DFT results

compound  space group  theory  remark  net spin moment [μB/atom]
KAuC  Cmcm  DFT (r2SCAN)  -  0.00
Be3Ga2Si6O18  C222  DFT (r2SCAN)  -  0.00
W2As3TeSe3  P312  r2SCAN+rVV10  -  0.00
NiIrSb2  P-3m1  optB86b-vdW  -  0.00
Sc4PbBi3  Pm-3m  r2SCAN+rVV10  -  0.00
Sc2Se3  Ia-3  r2SCAN+rVV10  -  0.00
Al5Zr16N12  Pmma  DFT (r2SCAN)  -  0.00
Ti10O9  C2/m  DFT (r2SCAN)  the magnetic order is undecided  0.04
Mg3SnTe2I4  R-3m  r2SCAN+rVV10  -  0.00
LiBaTeI  P-3m1  r2SCAN+rVV10  -  0.00
CsTh6Al7Si11  P-6m2  DFT (r2SCAN)  -  0.00
HgSe  C2/c  r2SCAN+rVV10  -  0.00